formula	space group	method	remark	result	experiment
tetragonal Li6Po2Se	I4/mmm, no. 139	r2SCAN	-	calculated smallest direct gap including spin–orbit coupling (SOC) 1.98 eV	-
Cs2PbBr3F	Immm	r²SCAN+rVV10	-	F-site V_zz 5.51 ×10²¹ V/m²; quadrupole asymmetry parameter for fluorine 0.09	-
orthorhombic Hg2PO3F	Ibam, no. 72	r2SCAN	-	electron DOS effective mass 0.41 mₑ; N_c at 300 K 6.5e+18 per cm³; energy separation between the two lowest conduction bands 1.09 eV; hole effective mass 0.61 mₑ; hole density-of-states effective mass 0.65 mₑ; VB effective density of states at 300 K 1.3e+19 per cm³	-
tetragonal Rb2KMg2H7	I4/mmm, no. 139	r²SCAN shifted to the HSE06 gap	-	long-wavelength refractive index 1.75; optical permittivity ε_opt 3.05; index of refraction at 589 nm 1.79; optical anisotropy Δn in the long-wavelength limit 0.005; Δn(589 nm) 0.005; Abbe number 23	-
orthorhombic La3GeSe2	Immm, no. 71	r²SCAN+rVV10	-	density of states at the Fermi energy 0.33 per eV per atom	-
monoclinic Ge2IrTe2Se2	C2/m, no. 12	r²SCAN+rVV10	-	unscreened Drude plasma frequency ħω_p 2.64 eV; smallest eigenvalue of the unscreened plasma frequency tensor 2.27 eV; energy of the lowest plasmon mode 18.68 eV; solar-weighted absorptance of an optically thick sample 60 %; visible light transmittance of a 10 nm film 29 %; width of the hyperbolic region 0.00 eV	-
monoclinic BaCoTeO5	C2/c, no. 15	HSE06	-	calculated direct band gap 2.82 eV; calculated band gap with SOC 2.79 eV	-
triclinic MnPd4Pt2	P1, no. 1	r2SCAN	-	mean atoms-in-molecules (AIM) charge on Mn 1.03 e; mean atoms-in-molecules (AIM) charge on Pd -0.10 e; mean atoms-in-molecules (AIM) charge on Pt -0.31 e	-
tetragonal La5MgZn4	P4/mmm, no. 123	r2SCAN	-	lanthanum 5d density of states at the Fermi energy per eV per lanthanum atom 1.46; lanthanum 4f density of states at the Fermi energy per eV per lanthanum atom 0.12; zinc 3d density of states at the Fermi energy per eV per zinc atom 0.020	-
Nb2CuSi2	Immm	r2SCAN	metallic, and in good metals electrons carry most of the heat	Wiedemann–Franz electronic thermal conductivity at 300 K 31 W/mK; ratio of bulk modulus to shear modulus 1.77; longitudinal sound velocity v_L 7.04 km/s; shear wave velocity 3.99 km/s; average sound velocity 4.44 km/s; Debye temperature 542 K; minimum lattice thermal conductivity κ_min 1.4 W/mK	-
tetragonal ScHf2Pt9	P4/mmm, no. 123	r2SCAN	-	D(E_F) with spin-orbit interaction 0.33 per eV per atom; cohesive energy with SOC 6.33 eV atom⁻¹	-
orthorhombic FeTiO3	Cmcm, no. 63	r²SCAN+U	-	hull distance 76 meV per atom; mass density 3.41 g/cm³	FeTiO3 (ilmenite, R-3): density = 4.79 g/cm³ (298 K, X-ray density)
orthorhombic Sr6GaAl2	Immm, no. 71	r2SCAN	-	worst-axis ρ_0λ 95.3 ×10⁻¹⁶ Ω m²; current spin polarization 5 %	-
orthorhombic MnFeGa2	Pmmm, no. 47	r2SCAN	-	compression modulus 121 GPa	-
UMoO5	C2/c	r²SCAN+U	-	c-axis hole effective mass 0.27 mₑ; hole effective mass perpendicular to the bc plane 4.3 mₑ; effective mass of holes in the b direction 5.5 mₑ	-
Ca2W3O8	Cm	r²SCAN+U	-	effective mass of holes in the b direction 1.3 mₑ; hole effective mass at 7 degrees from the crystallographic c direction 5.7 mₑ; hole effective mass at 7 degrees from the direction perpendicular to the bc plane 49 mₑ	-